compound & space group & case & theory & remark & result \\
\hline
TlNa$_{2}$PSe$_{4}$ & No. 121 & - & MACE-MPA-0 (machine-learned potential) & - & V/N 30 A^3/atom \\
Ga$_{2}$Au$_{2}$ScCa & No. 164 & under 2 GPa pressure & hybrid DFT (HSE06) & - & computed energy gap 0.0 eV \\
HfSc$_{2}$MgO$_{6}$ & No. 146 & - & DFT (r2SCAN) & doubtful & electron effective mass 2.31 m₀ \\
AuNiNb$_{6}$ & No. 200 & - & DFT-PBEsol & - & Poisson's ratio (Voigt–Reuss–Hill average) 0.317; longitudinal sound velocity v$_{l}$ (polycrystalline) 5.530 km s⁻¹; speed of sound (shear waves, polycrystal) 2.865 km s⁻¹; Θ$_{D}$ (elastic) 373.9 K \\
ordered PbGe$_{0.5}$Sn$_{0.5}$ & No. 25 & - & DFT (r2SCAN) & - & DOS within ~0.2 eV of E$_{F}$ 0.226 states/eV per atom \\
InZnNO & No. 26 & - & DFT (LDA) & doubtful: the gap is so narrow that the bands may be crossed or inverted & computed minimum direct energy gap 0.047 eV \\
HfGeO4 & Cmmm & +2% biaxial strain in the (001) plane & DFT-PBEsol & - & ΔE vs. the undeformed cell 9.850 meV/atom; average in-plane stress (tensile positive) 7.289 GPa \\
AgCuCa$_{10}$ & No. 139 & (110)-plane biaxial strain: -1.2% & hybrid DFT (HSE06) & - & V/N 37 A^3/atom \\